DFT results

With PET-MAD-S 1.6 (machine-learned potential), we obtain for Pb4Si4Ge3C5 (#44) (remark: doubtful: the cell and its end members may not have kept one structure) an energy relative to the composition-weighted average of PbSiGe2 and PbSiC2 in their Amm2 forms of 46.51 meV/atom.